{"formula": "CH3CH2CH2CH3/Rh(100)", "xc": "optB88-vdW//rev-vdW-DF2", "remark": "the same calculation in rev-vdW-DF2 missed its lab check", "adsorption energy E_ads (negative = bound) [eV]": -0.64, "formation energy with CH4(g) and H2(g) as reference states [eV]": 1.31}
{"formula": "SiHCl3 on fluorinated bixbyite Y2O3(111) (3.1 bridging F/nm²)", "case": "not dissociated, surface concentration 0.52E14 cm-2", "xc": "ωB97M-V//r2SCAN+rVV10", "remark": "not checked against measurements; at best metastable, as a reacted form is lower in r2SCAN+rVV10", "adsorption energy (negative if bound) [eV]": -2.04}
{"formula": "H2 on the (110) surface of molybdenum precovered with 3.6 PF3 species per nm²", "case": "in-plane cell area 1.12 nm²", "xc": "r2SCAN+rVV10//rev-vdW-DF2", "remark": "the same calculation in rev-vdW-DF2 missed its lab check on clean surfaces; it may split as it lands", "adsorption energy E_ads (negative = bound) [eV]": -0.46}
{"formula": "RuCl2(CO)3 adsorbed on Ru(0001) precovered with 15.7 Zn per nm²", "case": "1.59 nm² cell", "xc": "r2SCAN+rVV10//rev-vdW-DF2", "remark": "the same calculation in rev-vdW-DF2 missed its lab check on clean surfaces; it may split as it lands", "adsorption energy E_ads (negative = bound) [eV]": -2.68}